compound, symmetry, functional, remark, formation energy [eV atom⁻¹], experiment
NbMoS3Se, P3m1, PBE+D3(BJ), -, -1.0, -
CdZn₅S₆, "P3m1, trigonal", DFT (PBEsol), -, -0.8, -
Mn₄As₂P, "Cmcm, orthorhombic", DFT (PBE), -, -0.3, -
ordered Zn₀.₅Cd₀.₅In₂O₄, "F4̄3m, cubic", DFT (PBEsol), -, -1.6, -
HfZr3O8, R-3m, DFT (PBEsol), -, -3.5, -
HgZn₅Se₂Te₄, "P3m1, trigonal", PET-OMat-S (machine-learned potential), -, -0.5, -
IrNi₃Si₂, "P3̄m1, trigonal", DFT (PBE), -, -0.5, -
ordered In₀.₅Ga₁.₅BN₃, "P3m1, trigonal", PET-OMAD-S (machine-learned potential), -, -0.3, -
ordered Si₁.₅Ge₃.₅C, "Cm, monoclinic", optB86b-vdW, -, 0.4, -
LiGaSe₂, "R3m, rhombohedral", DFT (PBE), -, -0.8, -
BiSe, "P6₃/mmc, hexagonal", DFT (PBE), doubtful: it includes the strain energy of another functional's geometry, -0.1, BiSe (P-3m1): formation enthalpy = -46.1 kJ/mol (298.15 K)
InLiO, C2/m, DFT-LDA, doubtful: it includes the strain energy of another functional's geometry, -1.3, -
NiAgIn, P63/mmc, WC, doubtful: it includes the strain energy of another functional's geometry, 0.1, -
NaAuCl₂, "P4/mmm, tetragonal", DFT-LDA, -, -1.0, -
Sc₃Ta₃Cd₂, "P4̄m2, tetragonal", DFT (PBE), -, 0.1, -
VSiC₂, "P3m1, trigonal", AM05, -, 0.0, -